According to r2SCAN+rVV10, Ta_4 on Si(111) terminated with 1 ML CH3, counted as one CH3 per top Si atom (lowest-energy structure found, unreacted with the surface) (remark: this method missed its lab check; includes a change of depth between the clusters; rests on an intact structure that is metastable against reacting with the surface) has a splitting energy into 2-atom + 2-atom adsorbed clusters of 6.95 eV. According to RPBE, germanium impurity at the (11-24)[1-100] symmetric tilt boundary in hexagonal close-packed ruthenium (solute concentration at the boundary of 1 atom/0.65 nm²) (remark: the same calculation in r2SCAN missed its lab check) has an energy change on moving the solute from a substitutional site in bulk Ru to the most stable segregation site of -0.98 eV. At the rev-vdW-DF2 level, the reaction 1/2 [ScBr3]2(g) + 4 SiCl4(g) + 7/2 H2(g) → ScSi(s) + 3 SiBrCl3(g) + 7 HCl(g) (remark: this method missed its lab check, putting depositions too far uphill) shows a ΔE_elec of reaction of 6.70 eV, a thermodynamic driving force as ΔG of reaction at 200 °C, each gas at 1 bar of 5.09 eV, a thermodynamic driving force as ΔG of reaction at 300 °C, each gas at 1 bar of 4.75 eV and a thermodynamic driving force as ΔG of reaction at 400 °C, each gas at 1 bar of 4.42 eV. According to r2SCAN+rVV10//rev-vdW-DF2, the reaction Si2Cl6* → 2 SiCl3* on Si-terminated IrSi(011) (axes b < a < c) precovered with 3.8 PF3 per nm² (surface cell area 1.57 nm²) (remark: the same calculation in rev-vdW-DF2 missed its lab check on clean surfaces' barriers; only an estimate, as no saddle converged; the clean surface's value is doubtful; it binds differently on the clean surface) has an E_TS(covered) − E_TS(clean), both relative to the gas phase of 1.52 eV. According to RPBE-D3//r2SCAN+rVV10, GeH4 adsorbed on hydroxylated bixbyite In2O3(111) with 3.4 × 10¹⁴ bridging OH per cm² (coverage 0.56 × 10¹⁴ cm⁻², molecular state) (remark: not checked against measurements) has an E_ads (negative for stable adsorption) of -0.26 eV. According to HSE06 on r2SCAN geometries, an O atom (bonded to 1 In and 2 Ga; 2.94 Å from the defect) at interstitial H (charge -1; as H on metal; nearest metals In at 1.8 Å, In at 2.3 Å, Ga at 2.4 Å, Ga at 2.7 Å and Ga at 3.1 Å) in amorphous In-Ga-Zn oxide (In:Ga:Zn = 1:3:2) (remark: such values missed their lab check; a learned potential made the glass; usually not the lowest form at this charge; includes a lasting rearrangement of the glass) has a ¹⁷O quadrupolar coupling constant C_Q of 5.72 MHz. At the HSE06 ΔSCF on r2SCAN geometries level, an O atom (of a hydroxyl; neighbours Zn at 2.04 Å (which has 4 O), Zn at 2.13 Å (4 O), Zn at 2.17 Å (5 O); H at 0.975 Å; 0.97 Å from the defect) at interstitial H (charge +1; as a hydroxyl; nearest metals Zn at 2.4 Å, Zn at 2.4 Å, Zn at 2.5 Å, Zn at 2.8 Å and Zn at 2.8 Å) in amorphous In-Zn oxide (In:Zn = 1:5) (remark: a learned potential made the glass; without the cell's charged background, about 0.2 eV higher per unit of positive charge) shows an O 1s binding energy relative to the average for oxygen in the defect-free film of 1.67 eV. According to GGA-PBEsol, the band of the Si-H stretch of SiH bonded to four Mo (one mode per cell) at the reacting site after the step SiH3* → SiH2* + H* (earlier: SiH4 dissociates at its bond to H) on uncovered (110) face of molybdenum (cell area 1.1 nm²) (remark: not checked against measurements; the product may have lower forms) has an infrared band strength per cell for out-of-plane polarisation of 28 km/mol. According to HSE06 on r2SCAN geometries, a Ga atom (bonded to 5 O; 3.78 Å from the defect) at an O vacancy holding one H (charge -1; as H on metal; the missing O was bonded to 1 In, 1 Ga and 2 Zn; nearest metals Zn at 1.9 Å, Zn at 2.0 Å, Ga at 2.2 Å, In at 2.2 Å and Ga at 3.4 Å) in non-crystalline In–Ga–Zn oxide with [In]:[Ga]:[Zn] = 1:4:1 (remark: such values missed their lab check; a learned potential made the glass; metals trap two of the electrons, and in HSE06 such forms are almost never as stable as charge +1; includes a lasting rearrangement of the glass) has a ⁷¹Ga QCC (C_Q) of 12.3 MHz. According to r2SCAN on r2SCAN+rVV10 geometries, an O atom (in C6H17HfN2O; bonded to H and Hf) of the adsorbed product of the step O-Hf(NEtMe)3* + H2O → O-Hf(NEtMe)2(OH)* + HNEtMe (earlier: Hf(NEtMe)4 binds at O-H and loses NEtMe as HNEtMe) on amorphous InGaZnO4 with 6.9 OH groups/nm² (coverage = 0.86/nm2) (remark: one small patch, and a learned potential made the glass; the surface is metastable, as it has a lower form; the product may have lower forms) has a ground-state Bader charge of O of -1.32 e, a final-state Bader charge of O, including the core-hole charge of -0.93 e and an extra electrons in the adsorbate's Bader volumes with the core hole relative to the ground state (overestimate of charge transfer) of 0.17. According to rev-vdW-DF2//r2SCAN+rVV10, the reaction Ga(Me2amd)* + 2 F* → Ga vacancy + GaF2(Me2amd)(g) (Me2amd = N,N'-dimethylacetamidinate) at a top Ga atom (originally bonded to 5 F) on amorphous GaF3 (1.39 nm² surface cell) (remark: not checked against measurements; one site of one small amorphous model) has an etch product desorption energy of 2.59 eV. According to HSE06 on r2SCAN geometries, a Zn atom (bonded to 4 O; 3.76 Å from the defect) at an O vacancy with one H 2.6 Å away (charge -1; as H on metal; the missing O was bonded to 4 Zn; the metals nearest to the vacant site are Zn at 1.5 Å, Zn at 1.6 Å, Zn at 1.8 Å, Zn at 2.1 Å and Zn at 3.5 Å) in amorphous Ga-Zn oxide (Ga:Zn = 1:2) (remark: such values missed their lab check; a learned potential made the glass; metals trap two of the electrons, and in HSE06 such forms are almost never as stable as charge +1) has a ⁶⁷Zn quadrupole coupling constant (C_Q) of 16.8 MHz.